{"formula": "V2O(BO3)", "sg": "P21/c", "xc": "r2SCAN+U", "magnetization M [μ_B/atom]": 0.00}
{"formula": "Y5Bi4P", "sg": "I4/m", "xc": "r2SCAN+rVV10", "average volume per atom [Å^3/atom]": 29.4}
{"formula": "Pt4In", "sg": "I4/m", "xc": "r2SCAN meta-GGA", "bandgap calculated with spin–orbit coupling (SOC) [eV]": 0.00}
{"formula": "Sr4Ag3Zn", "sg": "Pmm2", "xc": "r2SCAN meta-GGA", "real part of the dielectric constant at a wavelength of 633 nm": -8.3, "ε2 at 633 nm": 9.7}
{"formula": "Cs2LiGaAs2", "sg": "Ibam", "xc": "r2SCAN+rVV10", "hole effective mass along a [m0]": 0.48, "hole effective mass along c [m0]": 1.1, "b-axis hole effective mass [m0]": 7.6}
{"formula": "Ta5Mn4Ru", "sg": "P4/mmm", "case": "99Ru Mössbauer spectrum", "xc": "r2SCAN meta-GGA", "isomeric shift of ruthenium referred to Ru metal [mm/s]": 0.02, "Ru Mössbauer quadrupole coupling constant e²qQ [mm/s]": 0.06, "Ru-site Vzz [×10²¹ V/m²]": 0.73, "Ru-site field-gradient asymmetry parameter": 0.00}
{"formula": "Ba6Bi3P", "sg": "P21/c", "xc": "r2SCAN+rVV10", "second-order elastic constant C11 [GPa]": 33.9, "second-order elastic constant C12 [GPa]": 22.7, "second-order elastic constant C13 [GPa]": 17.5, "second-order elastic constant C22 [GPa]": 52.1, "second-order elastic constant C23 [GPa]": 17.4, "second-order elastic constant C33 [GPa]": 30.6}
{"formula": "Nb9Pt4Ga", "sg": "I4/mcm", "xc": "r2SCAN meta-GGA", "Nb 4d partial density of states at the Fermi level per eV per Nb atom": 0.87, "Pt 5d partial density of states at the Fermi level per eV per Pt atom": 0.33, "Ga 4s partial density of states at the Fermi level per eV per Ga atom": 0.013, "Ga 4p partial density of states at the Fermi level per eV per Ga atom": 0.096}
{"formula": "OsBr4 (osmium(IV) bromide)", "sg": "Pbca", "xc": "r2SCAN+rVV10", "bulk modulus K [GPa]": 17}
{"formula": "beta-DyAl3", "sg": "R-3m", "xc": "r2SCAN meta-GGA", "D(EF) [per eV per atom]": 0.27}
{"formula": "Sc6Bi5Sb", "sg": "C2/m", "xc": "r2SCAN+rVV10", "real part of the dielectric constant at a wavelength of 633 nm": 9.0, "ε2 at 633 nm": 18}
{"formula": "La3Zn2Al4", "sg": "C2/m", "xc": "r2SCAN meta-GGA", "bulk modulus K [GPa]": 60}
{"formula": "Sr6CrRu2O12", "sg": "C2/m", "xc": "r2SCAN+U", "logarithmic derivative of the magnetic moment with respect to volume": 0.67, "modulus of hydrostatic compression [GPa]": 129}
{"formula": "La5B2O2N4", "sg": "C2/m", "xc": "r2SCAN meta-GGA", "second-order elastic constant C44 [GPa]": 64.5, "second-order elastic constant C55 [GPa]": 78.9, "second-order elastic constant C66 [GPa]": 65.4, "second-order elastic constant C15 [GPa]": -3.6, "second-order elastic constant C25 [GPa]": 7.5, "second-order elastic constant C35 [GPa]": 1.4}
{"formula": "KGaS2 (potassium gallium disulfide)", "sg": "C2/c", "xc": "r2SCAN meta-GGA", "K 3p PDOS per atom integrated over occupied states": 6.0, "K 3p-band center vs. VBM (occupied states) [eV]": -12.87, "Ga 4s PDOS per atom integrated over occupied states": 0.9, "Ga 4s-band center vs. VBM (occupied states) [eV]": -7.04, "Ga 4p PDOS per atom integrated over occupied states": 1.7, "S 3p PDOS per atom integrated over occupied states": 4.8}
{"formula": "LiGaH4", "sg": "Cmcm", "xc": "HSE06 hybrid DFT", "calculated direct band gap [eV]": 6.30, "bandgap calculated with spin–orbit coupling (SOC) [eV]": 5.67}
{"formula": "NiRhCuSn", "sg": "F-43m", "xc": "r2SCAN meta-GGA", "μ_0M_s [T]": 0.039, "DOS spin polarization at EF [%]": 0.0}
{"formula": "Ba2U3S9", "sg": "C2/c", "xc": "r2SCAN+rVV10", "magnetization M [μ_B/atom]": 0.00}
{"formula": "La2Pd4Pt2P", "sg": "I4/mmm", "xc": "r2SCAN meta-GGA", "absorptive part of the interband relative permittivity at 3 eV": 14, "absorptive part of the interband relative permittivity at 5 eV": 8.2}
{"formula": "Sr2Cu2Sn3", "sg": "Cmcm", "xc": "r2SCAN meta-GGA", "bulk resistivity times mean free path along the axis where the product is largest [×10⁻¹⁶ Ω m²]": 50.1}
{"formula": "YZr2N3", "sg": "P-3m1", "xc": "r2SCAN meta-GGA", "Y 4d partial density of states at the Fermi level per eV per Y atom": 0.29, "Zr 4d partial density of states at the Fermi level per eV per Zr atom": 0.48, "N 2p partial density of states at the Fermi level per eV per N atom": 0.085}
{"formula": "Ca3BiAs", "sg": "Pmmn", "xc": "r2SCAN+rVV10", "mean atoms-in-molecules (AIM) charge on Ca [e]": 1.39, "mean atoms-in-molecules (AIM) charge on Bi [e]": -2.05, "mean atoms-in-molecules (AIM) charge on As [e]": -2.11}
{"formula": "Ag2(O2)F3", "sg": "P-1", "xc": "r2SCAN meta-GGA", "mean Ag Bader volume [Å³]": 16.6, "mean O Bader volume [Å³]": 11.8, "mean F Bader volume [Å³]": 13.5}
{"formula": "Zr12TiIn3", "sg": "P4/mmm", "xc": "r2SCAN meta-GGA", "D(EF) [per eV per atom]": 0.92}